First-principles data

trigonal NbW3S3Se5 [P3m1] (under 2 GPa) was studied in r²SCAN+D3(BJ), where its change in cell volume equals -3.637 %.
Zr2RuPt3Si4 [P-4m2] (at 5 GPa) was studied in r2SCAN, where its change in cell volume equals -2.367 %.
rhombohedral Fe6C3N2 [R-3m] (under 2 GPa) was studied in r2SCAN, where its change in cell volume equals -0.875 %.
hexagonal Ti3Co13 [P-6m2] (under 8 GPa) was studied in r2SCAN (remark: doubtful), where its change in cell volume equals -3.627 %.
NaFeP [P4/nmm] (at 4.5 GPa) was studied in r2SCAN, where its change in cell volume equals -5.978 %.
rhombohedral Hf3ZrO8 [R-3m] (under 15 GPa) was studied in r2SCAN, where its change in cell volume equals -4.833 %.